Calculated properties

DFT (PBEsol) gives rhombohedral BaCN2 (#166) a second-order elastic constant C33 of 95.01 GPa, a second-order elastic constant C44 of 2.49 GPa and a Poisson's ratio from the Hill-averaged bulk and shear moduli of 0.419.

HSEsol gives Mg2AlTaO6 (Fm-3m) a calculated E_g (direct) of 3.042 eV.

r2SCAN meta-GGA gives tetragonal RuTa2 (#139) a V/N of 17 Å^3/atom.

DFT (PBEsol) gives tetragonal ordered PbS0.75Se0.25 (#123) a V/N of 26 Å^3/atom.

DFT-LDA gives cubic W2MoTa (#225) an electronic density of states near the Fermi level (within about 0.2 eV) of 0.410 states/eV per atom.

HSE06 hybrid DFT predicts that rhombohedral AuPd3Ca2 (#166) has a heat of formation of -0.8 eV per atom.

r2SCAN meta-GGA predicts that HgBeZn2S2Se2 (P2) has a conduction-band effective mass of 0.16 mₑ.

r2SCAN+D3(BJ) predicts that cubic TiCaF6 (#225) has a heat of formation of -3.9 eV per atom.